Q: What does DFT (r2SCAN) give for SrMn4Sb5 (space group P-6m2, #187)?
A: The theoretical band gap is 0.00 eV.

Q: What does G₀W₀@r2SCAN (with r2SCAN's spin-orbit coupling added) give for Hg3Te2Se (space group P31)?
A: The theoretical least direct gap by G0W0 with spin-orbit coupling is 1.19 eV and the theoretical excess of the least direct gap over the band gap by G0W0 with spin-orbit coupling is 0.01 eV.

Task: estimate the r2SCAN+U result for Na2NiF5 (space group C2/c, #15).
Answer: largest atomic moment 0.92 μB, magnetisation 0.00 T and lead of parallel spins over the best other order -19.5 meV per magnetic atom

Q: What does DFT (r2SCAN) give for Hg3O(SO4) (space group Cm, #8)?
A: The formation energy is -0.85 eV/atom.